First-principles data

amorphous indium gallium zinc oxide with an atomic ratio of In:Ga:Zn = 1:3:2, Ga atom (bonded to 4 O; 2.80 Å from the defect) at an O vacancy holding two H (charge +2; as one H on metal and a hydroxyl; the missing O was bonded to 2 Ga and 2 Zn; nearest metals Zn at 1.5 Å, Ga at 1.9 Å, Zn at 2.2 Å, Ga at 2.3 Å and Ga at 3.3 Å)
functional: HSE06 on r²SCAN geometries
remark: such values missed their lab check; a learned potential made the glass; the sign means little, as η is near 1
nuclear quadrupole coupling constant C_Q of ⁷¹Ga: 17.5 MHz

monoclinic (P21/c) HfO2 with Sn on 6.25% of the cation sites, clamped to the polar phase's (001) plane at -2% biaxial strain, in its own lowest orientation, one quasi-random Hf30Sn2O64 cell
functional: PBEsol
remark: not checked against measurements
total energy difference with respect to the Pca2_1 ferroelectric film: -47.5 meV per formula unit

C (space group Fd-3m), interstitial C next to interstitial C, charge 0, C1 symmetry, local vibrational mode: the 5th highest of 5 found about its light atoms, mostly of atoms other than the defect's C and C
functional: r2SCAN
remark: the defect has a further local mode, which wasn't calculated
modal kinetic energy fraction (one C at 1.37 Å from the defect C): 0.22
modal kinetic energy fraction (one C at 1.34 Å from the defect C): 0.21
squared amplitude of the normalised mass-weighted eigenvector on a nearby C atom (highest value among 3 such atoms): 0.14
modal kinetic energy fraction (one C at 1.28 Å from the defect C): 0.13
fraction of the mode's kinetic energy on a nearby C atom (2nd largest contribution among 3 such atoms): 0.08
squared mass-weighted eigenvector weight on the defect's C having the shorter C-C nearest-neighbor distance: 0.07

the gas-phase protolysis Ti(N(CH3)2)3Cp + HCOOH → Ti(N(CH3)2)2(HCOO)Cp + HN(CH3)2
functional: PBE0-D3(BJ)//ωB97X-D3(BJ)
remark: the same calculation in ωB97M-V missed its lab check on transition metals' reaction enthalpies
enthalpy of reaction at 298 K: -70.3 kJ mol⁻¹

indium zinc oxide (amorphous, 1 In per 1 Zn), O atom (bonded to 1 In and 3 Zn; 3.14 Å from the defect) at an O vacancy with one H 2.3 Å away (charge -1; as H on metal; the missing O was bonded to 1 In and 3 Zn; the metals nearest to the vacant site are In at 1.9 Å, Zn at 2.0 Å, Zn at 2.2 Å, Zn at 2.2 Å and In at 3.0 Å)
functional: LAK on r²SCAN geometries
remark: such values missed their lab check; a learned potential made the glass; it may ionize in a larger cell; metals trap two of the electrons, and in HSE06 such forms are almost never as stable as charge +1
¹⁷O C_Q: -1.80 MHz

the reaction Mo(C6H6)2* → Mo(cyclo[CCHCHCHCHCH])(C6H6)* + H* on Mo(321) precovered with 10.8 NH per nm², 1.67 nm² cell
functional: optB88-vdW//rev-vdW-DF2
remark: the same calculation in rev-vdW-DF2 missed its lab check on clean surfaces' barriers
transition-state energy referenced to the vapour-phase reactant: -0.06 eV

reaction MoH2Cp2* → MoHCp2* + H* on Si-terminated tetragonal MoSi2(112) precovered with 6.1 Cl per nm², surface cell area 1.65 nm²
functional: rev-vdW-DF2
remark: this method missed its lab check on clean surfaces' barriers; the surface itself rearranges; the layer rearranges into a higher form than its reference, and a lower one may exist; the search may have missed a lower arrangement of the layer; may include a further rebuilding of the surface; getting through the layer probably has a higher barrier; it binds differently on the clean surface
transition-state destabilisation relative to the clean surface, both energies referenced to the gas (positive = less stable): 0.51 eV

MgZnSe2 (space group P-4m2), Pt on Zn's site, an ordered alloy
functional: DD-RSH-CAM
luminescence band width at 300 K for capture of a hole by the defect with charge -1: 0.53 eV

gallium zinc oxide (amorphous, 1 Ga per 2 Zn), Zn atom (bonded to 4 O at 1.96 to 2.03 Å), quenched structure 4, no defects
functional: r²SCAN with semicore states
remark: such values missed their lab check; a learned potential made the glass
⁶⁷Zn quadrupolar coupling constant C_Q: -13.7 MHz

indium gallium oxide (amorphous, 1 In per 5 Ga), O atom (neighbours Ga at 1.82 Å (which has 4 O), Ga at 1.89 Å (4 O), Ga at 2.12 Å (5 O); 2.59 Å from the defect) at an O vacancy (charge 0; the missing O was bonded to 3 Ga; nearest metals Ga at 1.4 Å, Ga at 1.7 Å, Ga at 2.1 Å, Ga at 3.1 Å and Ga at 3.6 Å), 1 eV line broadening, absolute energy scale set by the measured peak of ZnO
functional: r²SCAN with half a core hole
remark: not checked against measurements; a learned potential made the glass
maximum cross-section σ_max of the 1st of 3 O K-edge absorption peaks: 0.47 Mb
O K-edge XAS intensity at the top of peak 2 of 3 (as a cross section): 1.07 Mb
O K-edge XAS peak height (absolute cross section, 3rd of 3 peaks): 0.89 Mb

Si, tin–copper defect pair (Sn_Si–Cu_i), charge 0, spin 1/2, about C2v symmetry, nucleus: Sn with 4 Si at 2.53 to 2.59 Å and 1 Cu at 2.77 Å, part of the defect, 2.77 Å from the atom with the most spin
functional: r²SCAN on HSE06 geometries
remark: probably depends on the cell's size; the isotropic part lacks core polarization
isotropic component of the tin-119 hyperfine tensor: -259 MHz
anisotropic ¹¹⁹Sn hyperfine coupling constant b (A∥ = a + 2b): -1.71 MHz

Al(CH3)2* → Al(CH3)* + CH3* on the Al/Rh-terminated RhAl(110) surface with 9.9 preadsorbed Al atoms/nm², surface cell area 1.01 nm²
functional: RPBE//rev-vdW-DF2
remark: the saddle is mainly another motion than the bond's breaking
reaction barrier measured from the adsorbed reactant: 0.02 eV
Ea,rev (from separately adsorbed products): 1.22 eV
transition-state destabilisation relative to the clean surface, both energies referenced to the gas (positive = less stable): 0.24 eV

amorphous indium gallium zinc oxide with an atomic ratio of In:Ga:Zn = 2:3:1, O atom (of a hydroxyl; neighbours Zn at 2.01 Å (which has 5 O), Ga at 2.16 Å (5 O), In at 2.31 Å (5 O); H at 0.967 Å; 0.97 Å from the defect) at interstitial H (charge -1; as a hydroxyl; nearest metals Zn at 2.4 Å, In at 2.5 Å, In at 2.5 Å, Ga at 2.7 Å and Ga at 2.7 Å)
functional: HSE06 ΔSCF on r²SCAN geometries
remark: a learned potential made the glass; metals trap two of the electrons, and in HSE06 such forms are almost never as stable as charge +1; without the cell's charged background, about 0.2 eV higher per unit of positive charge
O 1s binding energy relative to the average for oxygen in the defect-free film: 0.98 eV

β-Ga2O3 (space group C2/m), carbon–lithium defect pair (C_O–Li_Ga), charge +1, spin 1/2, on the Ga site with 6 O at a mean 2.00 Å and the O site with 4 Ga at a mean 2.01 Å, about Cs symmetry, nucleus: Ga with 4 O at 1.82 to 1.90 Å, 2.94 Å from the atom with the most spin, mean of 2 alike
functional: HSE06
remark: this charge is never the stable one; the isotropic part lacks core polarization
isotropic hyperfine parameter a(⁶⁹Ga): 132 MHz
⁶⁹Ga anisotropic hyperfine parameter b (A∥ = a + 2b): 6.47 MHz

(111) face of bare nickel, ordered monolayer of the carboxylic acid C13H26O2 (R-COOH → RCOO* + ½ H2, R = dodecyl), surface density 5.5 molecules per nm², 2 in each cell
functional: rev-vdW-DF2
remark: this kind of calculation missed its lab check; such changes were mostly too negative
work function shift relative to the uncoated surface: -1.55 eV

polar orthorhombic (Pca21) Hf0.5Zr0.5O2 with S on 1.56% of the anion sites, σ = 0, Hf16Zr16O63S SQS (one configuration), monodomain, direction 1 = longest axis, direction 3 = +P defined from the fluorite structure
functional: r²SCAN+rVV10
remark: not checked against measurements
33 component of the piezoelectric strain tensor d: -2.7 pm/V
31 component of the piezoelectric strain tensor d: -2.3 pm/V
32 component of the piezoelectric strain tensor d: -2.5 pm/V
15 component of the piezoelectric strain tensor d: -2.6 pm/V
24 component of the piezoelectric strain tensor d: 7.9 pm/V
d33,f piezo coefficient of a clamped thin film (c-axis direction): -4.24 pm/V

monoclinic HfO2 (space group P21/c), C on O's site next to Mg on Hf's site, charge -1, spin 1/2, on the O site with 3 Hf at a mean 2.08 Å, about C1 symmetry, nucleus: O with 1 C at 1.39 Å, 1 Mg at 2.12 Å and 2 Hf at 2.22 to 2.72 Å, 1.39 Å from the atom with the most spin
functional: r²SCAN on HSE06 geometries
remark: this charge is never the stable one
electric quadrupole interaction constant eQV_zz/h of O-17: -8.36 MHz
net unpaired spin inside the atomic Voronoi polyhedron: 0.108 electrons

second intermediate in the aqueous cleavage of the Si-O bond of SiF3-OAl(OH)3⁻ (a cluster model of a silicate of Al) by HF with H3O⁺, 3 further explicit waters, etchant at 1 mol/L, its parts already together, associative path; at this point: adduct
functional: B3LYP-D4/C-PCM
Si–O(leaving group) distance: 1.699 angstrom

amorphous Si44O66 cell representing SiOₓ at x = 1.5, reaction Si-O + NH3 → Si-NH2 + H-O of one molecule with one Si-O bond, representative scissile bond of 1.61 Å, attacked Si center 4-fold coordinated by O, departing O 2-fold by Si with a bond angle of 165°
functional: rev-vdW-DF2 on r²SCAN+rVV10 geometries
remark: the same calculation in r2SCAN+rVV10 missed its lab check on reaction energies; the glass is a bond-switching model; other bonds change too
ΔrE relative to the infinitely separated molecule and glass, negative if exoergic: 1.22 eV

clean MgO(100) surface, surface Mg atom (bonded to 4 O, and to 2 F of the adsorbate; level with the adsorbate-free surface's top heavy atom; one of 2 alike) beside reacted hexafluorobutadiene (split into C4F5 (on Mg and O) and F (on Mg)), θ = 0.71 nm⁻²
functional: HSE06 ΔSCF on r²SCAN+rVV10 geometries
remark: its lab check passed, but had no case like this; its calibration, in a metal, may not carry over; other products may be lower
Mg 2p3/2 BE (vs. E_vac of the adsorbate-free surface, one-point calibration to experiment): 54.27 eV

AlN (space group F-43m), tensile loading in the [100] direction, uniaxial stress state
functional: PBEsol
σ_true at 15% tensile strain: 37.9 GPa
σ_true at 17.5% tensile strain: 45.2 GPa
σ_true at 20% tensile strain: 52.3 GPa

a-InGaZnO4 (low density, 5.24 g/cc), Ga atom (bonded to 4 O; 3.60 Å from the defect) at an O vacancy with one H 2.5 Å away (charge -1; as H on metal; the missing O was bonded to 1 In and 2 Zn; the metals nearest to the vacant site are Zn at 1.2 Å, In at 1.9 Å, Zn at 2.8 Å, Ga at 3.1 Å and Ga at 3.4 Å)
functional: r2SCAN
remark: not checked against measurements; a learned potential made the glass; metals trap two of the electrons, and in HSE06 such forms are almost never as stable as charge +1; without the cell's charged background, about 0.2 eV higher per unit of positive charge; with the core hole its sign may differ
Ga 1s binding energy shift in the initial-state approximation, relative to the Ga mean in the pristine film: 0.50 eV
initial-state ΔBE(Ga 1s) vs. the same atom without the defect: 0.08 eV

gallium zinc oxide (amorphous, 5 Ga per 1 Zn), O atom (bonded to 3 Ga at 1.85 to 1.87 Å), quenched structure 6, no defects
functional: r²SCAN with semicore states
remark: such values missed their lab check; a learned potential made the glass
¹⁷O C_Q: 4.66 MHz

germanium-doped AlAs (F-43m) with a dopant concentration of 6.8×10²⁰ atoms/cm³ (3.12% of the arsenic replaced), periodic neutral impurities, r2SCAN lattice of the undoped host, spin-orbit coupling neglected
functional: HSE06 on r²SCAN geometries
remark: this method missed its lab check
rigid-band optical mass of the undoped host at the same hole density: 0.531 m0
unscreened plasmon energy of the undoped host at matched hole density in the rigid-band approximation (RBA): 1.33 eV

monoclinic O2Zr, gallium–hafnium defect pair (Ga_Zr–Hf_Zr), charge 0, spin 1/2, about C1 symmetry, nucleus: O with 3 Zr at 2.03 to 2.18 Å, 2.93 Å from the atom with the most spin
functional: HSE06
remark: a lower, rearranged state exists
PAW-sphere p spin population of the atom: 0.022 electrons

intermediate of the gas-phase ligand exchange Ni(CH2CHCH2)Cp + SiH2I2 → NiCpI + SiH2ICH2CHCH2, singlet spin state, its reacting bonds limited to the old nickel–carbon and the new nickel–iodine
functional: PBE0-D3(BJ)//ωB97X-D3(BJ)
remark: not checked against measurements
enthalpy relative to the separated reactants at 298 K: 22.9 kJ mol⁻¹

β-Ga2O3(100) slab in vacuum (6 cation layers, bulk space group C2/m), indexed on a 12.2 × 3.0 × 5.8 Å cell, 2×1 cell, bare, doped with 1 Si for Ga and 1 N for O per 35 Å² cell, dopants in the outermost cation layer
functional: one-shot HSE06 on r²SCAN+rVV10 orbitals and geometries
remark: not checked against measurements
solution energy (taking up α-cristobalite and NH3 and giving off β-Ga2O3 and H2O): 2.333 eV per Si

Co(CH2CHCH2)(CO)3* → Co(CH2CHCH2)(CO)2* + CO* step on a mixed Co/Si-terminated CoSi(100) slab carrying 5.1 co-adsorbed I per nm², surface cell area 1.56 nm²
functional: optB88-vdW//rev-vdW-DF2
remark: the same calculation in rev-vdW-DF2 missed its lab check on clean surfaces' barriers
reaction barrier measured from the adsorbed reactant: 1.72 eV
transition-state energy referenced to the vapour-phase reactant: 1.18 eV

Hf(HCl)Cp2NCl adsorbed on Hf/N-terminated HfN(100)
functional: rev-vdW-DF2
remark: some starts fell apart, so it may be short-lived
minimum Hf-Hf bond length between adsorbate and surface: 3.62 angstrom
shortest adsorbate-to-substrate C–Hf bond distance: 2.65 angstrom
shortest adsorbate-to-substrate Cl–Hf bond distance: 2.72 angstrom
shortest adsorbate-to-substrate N–Hf bond distance: 1.97 angstrom
longest C-C bond length in the adsorbate: 1.44 angstrom
longest Hf–C bond in the adsorbed species: 2.80 angstrom

RuSi (space group Pm-3m), Na migration by the vacancy mechanism, on Ru's site, paired with a vacancy of Ru, rich limits set by the pure elements or spontaneous vacancies, ignoring other compounds
functional: PBEsol on r²SCAN geometries
remark: the same calculation in r2SCAN missed its lab check; an upper bound; sensitive to the numerical settings; diffusion in real samples may be far faster
Ea for diffusion, equilibrium cv, Ru-rich: 5.00 eV
Ea for diffusion, equilibrium cv, Si-rich: 4.08 eV

Mo at the Ir(111)/β-Si3N4(0001) coincidence interface, one solute atom per 1.60 nm², with Si3N4 strained 3.2% and 3.2% to fit a 25:3 surface-cell match at 30° rotation
functional: RPBE
remark: not checked against measurements; an idealized interface, with no sites tried inside the Si3N4
lowest segregation energy, referenced to a substitutional site in bulk Ir (negative values favour segregation): -0.29 eV

Ga vacancy near the interface of SiO2 on the polar faces of Al0.25Ga0.75N, distance into Al0.25Ga0.75N from interface 1 of 5.8 Å, interface 1 being the metal-polar (0001) face of Al0.25Ga0.75N against SiO2, neighbours 4 N
functional: TASK
remark: one site in one model; a broken-symmetry spin state; the same calculation in HSE06 missed its lab check
effective correlation energy U_eff at charge state 0: 0.72 eV